Calculated properties

[r2SCAN+rVV10] one Ru adatom on the Mo(110) surface biaxially compressed by 1.5%: shortest distance to an Mo atom at the transition state of the lowest-barrier hop = 2.32 Å, z_TS − z_top(clean) for the lowest-barrier hop = 1.82 Å, q_Bader(TS), lowest-barrier hop = -0.54 e, size of the adatom's Hirshfeld spin moment at the activated state of the easiest hop = 0.38 Bohr magnetons